First-principles data

1. titanium zirconium molybdenum telluride (Ti₂ZrMoTe₈), neutral Ti vacancy in a sheet, 24-atom cell: mBEEF (remark: not the ground state; doubtful) total magnetic moment per cell 2.24 μB